ZnCdTe2 [R3m], +1.5% biaxial strain in the (0001) plane | MACE-MPA-0 (machine-learned potential) | strain energy per atom: 3.343 meV/atom | ⟨σ<sub>∥</sub>⟩ (tension positive): 1.053 GPa
monoclinic Ag<sub>5</sub>Ti<sub>2</sub>F<sub>13</sub> [C2/m], (001) in-plane biaxial strain of +1% | PBE | strain energy per atom: 0.583 meV/atom | ⟨σ<sub>∥</sub>⟩ (tension positive): 0.651 GPa
monoclinic TaMo<sub>5</sub> [P2/m], under uniaxial strain of +3% in the [010] direction, other dimensions fixed | SevenNet-l3i5 (machine-learned potential) | strain energy per atom: 14.36 meV/atom | axial stress under uniaxial loading (tensile positive): 9.124 GPa
HfTi3Si4 [Pmn21], -0.5% biaxial strain in the (001) plane | LDA | strain energy per atom: 0.919 meV/atom | ⟨σ<sub>∥</sub>⟩ (tension positive): -1.826 GPa
pyrochlore AgTaO3 [Fd-3m], +2.4% biaxial strain in the (110) plane, other dimensions held | MACE-MPA-0 (machine-learned potential) | strain energy per atom: 15.26 meV/atom | ⟨σ<sub>∥</sub>⟩ (tension positive): 6.603 GPa
GaAl7As8 [C2/m], -1.5% uniaxial strain along [100] | PET-OMAD-S (machine-learned potential) | strain energy per atom: 1.548 meV/atom | axial stress under uniaxial loading (tensile positive): -1.881 GPa
orthorhombic lead chloride, biaxially strained by +2.25% in the (010) plane, cell otherwise fixed | PBEsol | strain energy per atom: 2.915 meV/atom | ⟨σ<sub>∥</sub>⟩ (tension positive): 1.060 GPa
rhombohedral InAlO<sub>3</sub> [R3m], uniaxially strained by -0.8% along [0001] | SevenNet-l3i5+D3(BJ) (machine-learned potential) | strain energy per atom: 0.530 meV/atom | axial stress under uniaxial loading (tensile positive): -1.910 GPa
monoclinic Hf<sub>2</sub>TiS<sub>3</sub>Se<sub>3</sub> [Cm], (001) in-plane biaxial strain of -1.5% | rev-vdW-DF2 | strain energy per atom: 5.176 meV/atom | ⟨σ<sub>∥</sub>⟩ (tension positive): -2.376 GPa
Pb4SSeTe2 [P2/m, #10], shear strain of +1.8% between the [100] and [010] directions | PBE | strain energy per atom: 0.849 meV/atom | τ: 0.474 GPa
NbMoSe<sub>4</sub>, 2D sheet, biaxial strain ε<sub>∥</sub> = +0.75% | MACE-MPA-0 (machine-learned potential) | strain energy per atom: 1.072 meV/atom | mean in-plane 2D stress (positive = tensile): 0.686 N/m
B1 potassium fluoride, uniaxially strained by +1% along [001] | PBEsol | strain energy per atom: 0.216 meV/atom | axial stress under uniaxial loading (tensile positive): 0.622 GPa
CsCl-type CuZr, uniaxially strained by +0.5% along [110] | SevenNet-0 (machine-learned potential) | strain energy per atom: 0.052 meV/atom | axial stress under uniaxial loading (tensile positive): 0.190 GPa
trigonal In<sub>6</sub>As<sub>3</sub>SbP<sub>2</sub> [P31m], uniaxially strained by -3% along [0001] | PET-OMAD-S+D3(BJ) (machine-learned potential) | strain energy per atom: 7.161 meV/atom | axial stress under uniaxial loading (tensile positive): -2.789 GPa
orthorhombic Sn<sub>2</sub>SSe [Pmn2<sub>1</sub>], (010) in-plane biaxial strain of -1% | rev-vdW-DF2 | strain energy per atom: 1.593 meV/atom | ⟨σ<sub>∥</sub>⟩ (tension positive): -0.869 GPa
cubic silver [Fm-3m], uniaxially strained by +3.6% along [110] | EAM (force field) | strain energy per atom: 4.815 meV/atom | axial stress under uniaxial loading (tensile positive): 2.320 GPa
Ge<sub>2</sub>SSe, 2D sheet, biaxial strain ε<sub>∥</sub> = +4.8% | PBE | strain energy per atom: 23.31 meV/atom | mean in-plane 2D stress (positive = tensile): 1.727 N/m
monoclinic HgZn<sub>4</sub>S<sub>3</sub>Se<sub>2</sub> [Cm], (0001) in-plane biaxial strain of -1% | PBEsol | strain energy per atom: 1.883 meV/atom | ⟨σ<sub>∥</sub>⟩ (tension positive): -1.268 GPa
orthorhombic ZrTi<sub>3</sub>O<sub>8</sub> [C222], (010) in-plane biaxial strain of +0.8% | rigid-ion Morse (force field) | strain energy per atom: 1.574 meV/atom | ⟨σ<sub>∥</sub>⟩ (tension positive): 2.575 GPa
trigonal InAlN<sub>2</sub> [P3m1], uniaxially strained by +1% along [0001] | PBEsol | strain energy per atom: 1.112 meV/atom | axial stress under uniaxial loading (tensile positive): 2.867 GPa
hexagonal TaMo<sub>3</sub>As<sub>4</sub> [P-6m2], uniaxially strained by +1% along [0001] | PET-MAD-S 1.6 (machine-learned potential) | strain energy per atom: 1.769 meV/atom | axial stress under uniaxial loading (tensile positive): 3.490 GPa
monoclinic Ag<sub>9</sub>CuIn<sub>2</sub>Sn<sub>4</sub> [Cm], uniaxially strained by +1% along [100] | MACE-MPA-0 (machine-learned potential) | strain energy per atom: 0.164 meV/atom | axial stress under uniaxial loading (tensile positive): 0.261 GPa
orthorhombic hafnium oxide [Pca2<sub>1</sub>], under uniaxial strain of +2% in the [100] direction, other dimensions fixed | PBE (remark: doubtful) | strain energy per atom: 3.921 meV/atom
ScInN2 [R-3m], +2.4% biaxial strain in the (0001) plane, other dimensions held | PBE | strain energy per atom: 18.42 meV/atom | ⟨σ<sub>∥</sub>⟩ (tension positive): 9.858 GPa
Nb3CrN4 [Imm2], -1% biaxial strain in the (010) plane | CHGNet 0.3.0 (machine-learned potential) | strain energy per atom: 3.472 meV/atom | ⟨σ<sub>∥</sub>⟩ (tension positive): -5.463 GPa
CuAu-ordered InGaSb<sub>2</sub>, uniaxially strained by +2.4% along [100] | PBE | strain energy per atom: 3.423 meV/atom | axial stress under uniaxial loading (tensile positive): 1.363 GPa
Cd4SeSTe2 [Pm, #6], under biaxial strain of +2.4% in the (001) plane, other dimensions fixed | r2SCAN (remark: doubtful) | strain energy per atom: 9.976 meV/atom
monoclinic TiNbN<sub>2</sub> [C2/m], uniaxially strained by -1.6% along [100] | PET-OMAD-S (machine-learned potential) | strain energy per atom: 2.542 meV/atom | axial stress under uniaxial loading (tensile positive): -5.035 GPa
orthorhombic AuCuSn<sub>8</sub> [C222], under uniaxial strain of +1% in the [010] direction, other dimensions fixed | SevenNet-0 (machine-learned potential) | strain energy per atom: 0.429 meV/atom | axial stress under uniaxial loading (tensile positive): 0.532 GPa
tetragonal LaMn<sub>2</sub>Ge<sub>2</sub> [I4/mmm], (001) in-plane biaxial strain of -4.5% | MACE-MPA-0 (machine-learned potential) | strain energy per atom: 21.09 meV/atom | ⟨σ<sub>∥</sub>⟩ (tension positive): -3.922 GPa
triclinic SrFe<sub>2</sub>P<sub>4</sub>O<sub>14</sub> [P-1], (001) in-plane biaxial strain of -3% | MACE-MPA-0 (machine-learned potential) (remark: not the ground state) | strain energy per atom: 10.19 meV/atom | ⟨σ<sub>∥</sub>⟩ (tension positive): -4.188 GPa
PtSSe, sheet, +1.6% biaxial strain in its plane | SevenNet-0 (machine-learned potential) | strain energy per atom: 2.905 meV/atom | mean in-plane 2D stress (positive = tensile): 0.753 N/m